{"compound": "LuCo2Ge2", "space_group": "I4/mmm", "system": "-1.5% uniaxial strain along [001]", "method": "PBEsol", "DOS within ~0.2 eV of EF [states/eV per atom]": 0.654, "E(ε) − E(0) [meV/atom]": 1.833, "applied uniaxial stress (σ > 0 for tension) [GPa]": -2.316}
{"compound": "In4AsP2Te", "space_group": "Cmmm", "method": "r²SCAN+SOC", "DOS within ~0.2 eV of EF [states/eV per atom]": 0.315}
{"compound": "LiRh₂Al", "space_group": "Fm3̄m", "method": "OFR2", "DOS within ~0.2 eV of EF [states/eV per atom]": 0.670, "Fermi velocity averaged over the Fermi surface [10⁵ m/s]": 5.641}
{"compound": "WRu₃", "space_group": "Pmmn", "method": "HSE06", "DOS within ~0.2 eV of EF [states/eV per atom]": 0.784}
{"compound": "PdB", "space_group": "P4/nmm", "method": "HSEsol", "remark": "doubtful: the k-mesh, or the interpolation on it, may be too coarse", "DOS within ~0.2 eV of EF [states/eV per atom]": 0.179, "Fermi velocity averaged over the Fermi surface [10⁵ m/s]": 6.234}
{"compound": "V4C3", "space_group": "C2/m", "method": "r2SCAN", "DOS within ~0.2 eV of EF [states/eV per atom]": 0.553, "energy difference ΔE with respect to the Cmmm phase [meV/atom]": 36.50}
{"compound": "Hf₂Sb", "space_group": "I4/mmm", "method": "HSE06", "DOS within ~0.2 eV of EF [states/eV per atom]": 0.686, "Fermi velocity averaged over the Fermi surface [10⁵ m/s]": 3.363}
{"compound": "Ni2CuSn", "space_group": "I4/mmm", "method": "HSE06", "DOS within ~0.2 eV of EF [states/eV per atom]": 0.422, "Fermi velocity averaged over the Fermi surface [10⁵ m/s]": 6.972}
{"compound": "ordered Hf₀.₅Ti₀.₅SeTe", "space_group": "P3m1", "system": "biaxially strained by +1% in the (0001) plane", "method": "r2SCAN", "DOS within ~0.2 eV of EF [states/eV per atom]": 0.248}
{"compound": "SnIn", "space_group": "C2/m", "method": "r2SCAN", "DOS within ~0.2 eV of EF [states/eV per atom]": 0.457, "Fermi velocity averaged over the Fermi surface [10⁵ m/s]": 13.66}
{"compound": "NiCuAl", "space_group": "Imm2", "method": "r2SCAN", "DOS within ~0.2 eV of EF [states/eV per atom]": 0.436, "Fermi velocity averaged over the Fermi surface [10⁵ m/s]": 6.470, "orientationally averaged unscreened plasma frequency [eV]": 7.008, "direction-averaged ρλ [10⁻¹⁶ Ω m²]": 7.187}
{"compound": "MoV", "space_group": "Pm3̄m", "method": "PBEsol", "DOS within ~0.2 eV of EF [states/eV per atom]": 0.657, "Fermi velocity averaged over the Fermi surface [10⁵ m/s]": 6.909}
{"compound": "ZrSi₂", "space_group": "Cmcm", "system": "biaxially strained by -3% in the (001) plane", "method": "r2SCAN", "DOS within ~0.2 eV of EF [states/eV per atom]": 0.182, "E(ε) − E(0) [meV/atom]": 25.43, "average in-plane normal stress (+ tensile, − compressive) [GPa]": -8.528}
{"compound": "Ti₂NbV₂Fe", "space_group": "C2/m", "system": "biaxially strained by -3% in the (100) plane", "method": "LDA", "remark": "doubtful: the average over energy may be far from the value at the Fermi level itself, and can even change the other way", "DOS within ~0.2 eV of EF [states/eV per atom]": 0.906}
{"compound": "Zr₂InMg", "space_group": "P4/mmm", "system": "fixed Zr₂InAl cell", "method": "r²SCAN+SOC", "DOS within ~0.2 eV of EF [states/eV per atom]": 0.794, "Fermi velocity averaged over the Fermi surface [10⁵ m/s]": 3.442}
{"compound": "TiWSe2Te2", "space_group": "P-6m2", "method": "HSE06", "DOS within ~0.2 eV of EF [states/eV per atom]": 0.148}